According to DFT-PBEsol, Ti incorporated on the W sublattice (Ti_W) in intermetallic TaW2 (I4/mmm, tetragonal) (1 out of 18) has a density of states within about 0.4 eV of the Fermi energy of 0.591 states/eV per atom.
At the DFT-PBEsol level, intermetallic Ca5PdAu4 (P4/mmm, tetragonal) shows an elastic stiffness coefficient c44 of 30.20 GPa, a ν (Hill average) of 0.316, a polycrystalline P-wave velocity of 3.361 km/s, a shear sound speed (polycrystalline) of 1.745 km/s and an elastic Debye temperature θD of 206.5 K.